First-principles data

formula; method; work of separation (WoS) [J m⁻²]; minimum interfacial distance [Å]; work function of the film minus that of the substrate [eV]
Cu6Sn5(100)/Ru(0001) interface; r2SCAN+rVV10; 3.18; 2.50; -0.57